First-principles data

r2SCAN+rVV10 predicts that PdNi4Cu3 (P2/c) (remark: doubtful: the average over energy may be far from the value at the Fermi level itself, and can even change the other way) has a spin polarization near E_F of -62.82 %.

HSE06 hybrid DFT gives a Mo(Te) center in InSiTe3 (P-31m) (substitution level 1/18) (remark: doubtful) a net spin magnetisation per cell of 2 Bohr magnetons.

HSE06 hybrid DFT gives Pt8Ge (110) (I4/mmm) (slab thickness = 11.7 Å) a calculated electronic band gap of 0.00 eV.

HSE06 hybrid DFT predicts that ordered Cd0.25Zn0.75Te (010) (Cm) (slab thickness = 8.7 Å) has an ionization potential (IP) of 5.76 eV.